compound, space group, system, theory, density of states within about 0.4 eV of the Fermi level [states/eV per atom]
Pt6AgSn, P4/mmm, -, HSE03, 0.721
Mo3TiS5Se3, #8, "N_Se (site 2 of 3), 1 in every 6 substituted", r2SCAN+rVV10, 0.337